First-principles data

DFT (PBEsol) gives ordered MgSb$_{0.5}$P$_{1.5}$ (#36) an orientationally averaged effective hole mass (harmonic average) of 0.306 m₀, a Voigt–Reuss–Hill shear modulus of 20.02 GPa, a Hill-averaged Young's modulus of 53.65 GPa, a Poisson's ratio (Hill) of 0.340 and a v$_L$ (polycrystal) of 5.300 km s⁻¹.
AM05 gives Cs$_3$InF$_4$ (#160) an orientationally averaged effective hole mass (harmonic average) of 3.024 m₀.
r2SCAN meta-GGA predicts that Y$_2$Sc$_2$InN$_5$ (#12) has an orientationally averaged effective hole mass (harmonic average) of 0.520 m₀, a median optical transition energy E$_{med}$ of 5.564 eV and a configurational energy (Imm2 ordering taken as zero) of -5.943 meV per atom.
r2SCAN+D3(BJ) gives C3H12AlN (R3m) (+3.6% biaxial strain in the (11-20) plane) (remark: doubtful) an orientationally averaged effective hole mass (harmonic average) of 3.335 m₀.
r2SCAN+D3(BJ) predicts that SrBi2O4 (C2/m) (at 2 GPa) (remark: doubtful) has an orientationally averaged effective hole mass (harmonic average) of 1.518 m₀.
LAK gives CaZrO$_3$ (#167) an orientationally averaged effective hole mass (harmonic average) of 0.796 m₀.
GAM gives Ba$_4$Zr$_3$O$_{10}$ (#139) (at 4 GPa) (remark: doubtful) an orientationally averaged effective hole mass (harmonic average) of 1.652 m₀.
DFT (PBEsol) gives CdHg3Mg4S2Se6 (Cm) (+2% uniaxial strain along [010]) (remark: doubtful: the gap is so narrow that the bands may be inverted) an orientationally averaged effective hole mass (harmonic average) of 0.136 m₀.